Task: estimate the rev-vdW-DF2 result for HCOOH* dissociation into COOH* + H* on the Mo(110) surface at an acac coverage of 2.3 nm⁻² (1.75 nm² cell, acac: acetylacetonate) (remark: this method missed its lab check on clean surfaces' barriers; the layer has a lower arrangement that the search missed; the saddle is mainly another motion than the bond's breaking; the clean surface's cell may differ in width).
Answer: TS energy shift, covered minus clean surface, gas-referenced 0.25 eV

Task: estimate the harmonic transition-state theory on rev-vdW-DF2 result for the decomposition of surface-bound SiH₂Cl₂ to surface-bound SiHCl₂ and H on Si-terminated PtSi(011) (b < a < c) bearing an Si precoverage of 15.8 per nm² (1.58 nm² cell) (remark: this method missed its lab check on clean surfaces' barriers; the surface itself rearranges; the layer rearranges into a higher form than its reference, and a lower one may exist; the layer rearranges into a lower form than its reference; an adsorbed state may be short-lived; the search may have missed a lower arrangement of the layer).
Answer: 300 °C reverse rate constant per site at unit coverages, log10(k/s⁻¹) -2.8

Task: estimate the transition-state theory on HSE06-D3(BJ)//r²SCAN+rVV10 with a ωB97M-V cluster correction result for the etch step (*Si)3Si• + PF5(g) → (*Si)3SiF + PF4(g) (the dangling bond taking F from PF5) on Si(111) with a full layer of F, one on each top Si atom (1.15 nm² cell) (remark: r2SCAN+rVV10 missed its lab check on barriers; semilocal DFT tends to lower or remove radicals' barriers).
Answer: log10 k (k in s⁻¹) at 25 °C, starting from the adsorbed state -5.5 and log10 k (k in s⁻¹) at 250 °C, starting from the adsorbed state 2.0

Q: What does PBEsol ΔSCF on r²SCAN+rVV10 geometries give for an In atom (bonded to 6 O, and to O of the surface) of intact adsorbed In(acac)3 on hydroxylated α-Al₂O₃(0001) termination with 15.3 μ-OH/nm² (coverage 0.73 per nm²) (remark: not checked against measurements)?
A: The core-level In 3d5/2 binding-energy shift (relative to In bonded to 6 O in gaseous In(acac)3) is -0.38 eV.

Task: estimate the DFT-HSE06 result for Ti-site Mn (Mn(Ti)) in tetragonal TiSrO₃ in I4/mcm (charge -1, spin 2, about C1 symmetry, nucleus: O with 1 Ti at 1.93 Å, 1 Mn at 1.95 Å and 4 Sr at 2.62 to 2.87 Å, 1.95 Å from the atom with the most spin) (remark: some of the distortion may be the host's own).
Answer: p-projected spin magnetization within the atom's PAW sphere 0.005 electrons

Task: estimate the DFT-r2SCAN result for a Ge vacancy near the interface of SiO2 on Si0.75Ge0.25(001) strained to Si (2.1 Å into the Si0.75Ge0.25 from interface 1, at a site bonded to 1 Ge + 3 Si, Fermi level at the VBM of Si0.75Ge0.25, against Ge) (remark: one site in one model; the defect moves or rebonds away from this site; includes a wider rearrangement of the stack; its rebonding leaves an atom further out short of a bond; not checked against measurements).
Answer: defect formation energy E_f for q = +1 2.29 eV and defect formation energy E_f for q = -1 2.11 eV

Task: estimate the DFT-r2SCAN result for La-site Co (Co(La)) in hexagonal La₂O₃ (net spin 5 μB at charge +1 and 4 μB at charge 0) (remark: this method missed its lab check).
Answer: donor level (1+/0) above Ev 0.90 eV and donor level (1+/0) below Ec 3.32 eV

Task: estimate the HSE06 on r²SCAN geometries result for an O atom (bonded to 1 In, 1 Ga and 1 Zn; 2.95 Å from the defect) at an O vacancy with one H 3.6 Å away (charge -1; as H on metal; the missing O was bonded to 4 Zn; the metals nearest to the vacant site are Zn at 1.6 Å, In at 1.6 Å, Zn at 1.9 Å, Zn at 3.3 Å and Zn at 3.5 Å) in amorphous mixed oxide of indium, gallium and zinc in the atomic proportions 1:3:6 (remark: such values missed their lab check; a learned potential made the glass; metals trap two of the electrons, and in HSE06 such forms are almost never as stable as charge +1).
Answer: ¹⁷O quadrupolar coupling constant C_Q 5.63 MHz

Q: What does ωB97X-D3(BJ) (ωB97X-V for some structures) give for the gas-phase oxidative addition MoBr4 + CH3CH2I → Mo(C2H5)Br4I (remark: spin-contaminated)?
A: The activation entropy at 298 K and 1 bar relative to the separated reactants on the singlet surface is -184.3 J/(mol K) and the ΔE_ZPE (singlet TS minus separated reactants) is -2.4 kJ mol⁻¹.

Task: estimate the DFT-r2SCAN result for Hf-site Mg complexed with an O vacancy defect (Mg(Hf)–Vac(O)) in ordered Hf₀.₅Zr₀.₅O₂ in Pc (an ordered alloy, in its lowest form at each charge) (remark: not checked against measurements).
Answer: defect relaxation volume in charge state -2 at EF = E_VBM -0.9 Å^3, relaxation volume ΔV_rel of the -2 charge state, Fermi energy at the conduction band edge -5.1 Å^3, rate of change of the formation energy with equibiaxial tensile strain in (001), charge -2, Fermi level at the top of the valence band 14 meV/% and strain derivative of the defect formation energy under uniaxial tension along [100], charge state -2, Fermi level at the VBM 47 meV/%

Task: estimate the PBE0-D3(BJ) on r²SCAN+rVV10 geometries result for one HCl molecule in amorphous hydrogenated silicon carbide (a-SiC:H) containing 42 at.% hydrogen (Si₄₀C₄₄H₆₀ model) (at one cell's bottleneck, in a ring of 9 Si and 9 C atoms, centred 1.63 Å from the nearest atom of the undisturbed glass, closest contact H to H 1.46 Å) (remark: not checked against measurements; the glass is a bond-switching model; for the intact gas, which may also react with the glass).
Answer: Ea for permeation (highest transition state on the easiest route through the glass vs. the free gas) 1.99 eV and migration barrier from the lowest-energy site to the highest saddle point on the most favorable path through the glass 2.52 eV

Q: What does LAK on r²SCAN geometries give for an O atom (bonded to 1 In, 1 Ga and 1 Zn; 2.58 Å from the defect) at interstitial H (charge -1; as H on metal; nearest metals In at 1.9 Å, In at 2.0 Å, Zn at 2.7 Å, Ga at 2.9 Å and In at 3.4 Å) in amorphous mixed oxide of indium, gallium and zinc in the atomic proportions 3:1:1 (remark: such values missed their lab check; a learned potential made the glass; usually not the lowest form at this charge)?
A: The ¹⁷O quadrupolar coupling constant C_Q is 5.08 MHz.

Task: estimate the DFT-r2SCAN result for a Si antisite on the Hf site complexed with an O vacancy defect (Si(Hf)–Vac(O)) in hafnon (HfSiO₄) (charge -1, C1 symmetry, atom: the defect's Si, with 3 O as neighbours).
Answer: highest single-atom vibrational wavenumber with all other atoms frozen 456 1/cm, Einstein wavenumber along the intermediate principal axis (all other atoms fixed) 424 1/cm and Einstein-oscillator wavenumber ν̃_E for one atom vibrating along its axis of smallest force constant in an otherwise rigid lattice 363 1/cm

Q: What does DFT-PBEsol give for the band of the C-C stretch of CH3 bonded to C (mixed with the rock of CH3 bonded to C; the highest in wavenumber of 3 such; 4 modes per cell) at the reacting site after the step Hf(NEtMe)4 → Hf(NEtMe)3* + NEtMe* on bare beta-Si₃N₄ (0001) (1.5 nm² cell) (remark: not checked against measurements; the product may have lower forms)?
A: The infrared intensity I⊥ (per cell, field perpendicular to the surface plane) is 3.9 km/mol.

Task: estimate the RPBE result for Bi-segregated Mo(110)/Ru(0001) coincidence interface (one solute atom per 1.05 nm², matched at 15:16 surface cells, rotated by 24.7°, Ru strained by 3% and 0.9%) (remark: the same calculation in r2SCAN missed its lab check; an idealized interface, with no sites tried inside the Ru).
Answer: Rice-Wang change in work of separation per solute atom, solute on the Mo fracture surface (negative if embrittling) -3.28 eV

Task: estimate the ωB97X-D3(BJ) result for the gas-phase protolysis SiH2INH2 + NH3 → SiH2(NH2)2 + HI.
Answer: reacting Si-I bond length in reactant 1 2.45 Å, BO_Mayer(Si–I) of the reacting bond in reactant 1 1.09, net charge on the Si atom in reactant 1 by Hirshfeld partitioning 0.34 e, r(H-N) for the reacting bond of reactant 2 1.01 Å and second-reactant Mayer bond order for the H–N bond that undergoes reaction 1.00